orthorhombic Co2Gd2SiGe5 [Amm2] | PBEsol | ⟨dNN⟩ for Ge 2.281 Å
Ce2Co2Si3Ge3 [C2] | r2SCAN | ⟨dNN⟩ for Ge 2.304 Å | ⟨dNN⟩ for Si 2.241 Å